DFT results

Q: What does DFT-PBEsol give for a Mn-for-Al substitution in AlN (aluminum nitride) (q = -1, spin state 2S = 5)?
A: The nearest-neighbor Mn–N distance (3 N atoms) is 2.03 Å, the Mn–N bond-stretching force constant (3 nearest N neighbours) is 6.8 eV/Å², the 4th shortest Mn–N interatomic distance is 2.04 Å and the bond-stretching force constant k between Mn and its 4th closest N atom is 5.6 eV/Å².